First-principles data

HSE predicts that cubic PbRbI$_3$ (space group Pm$\bar{3}$m) has a calculated band gap of 1.99 eV. r²SCAN predicts that TiZrPb$_2$O$_6$ (space group R3m) has a calculated band gap of 3.00 eV. As measured, unstrained HfSiO4 (amorphous) has a band gap of 6.0 eV. GGA-PBEsol predicts that HfSiO$_4$ (space group Cmmm) (+2.4% biaxial strain in (100), no Poisson relaxation) has a calculated band gap of 1.61 eV. PBE0 gives FeSc$_2$NaO$_6$ (space group R$\bar{3}$) (at the lattice parameters of NaLa$_2$FeO$_6$) a calculated band gap of 3.16 eV.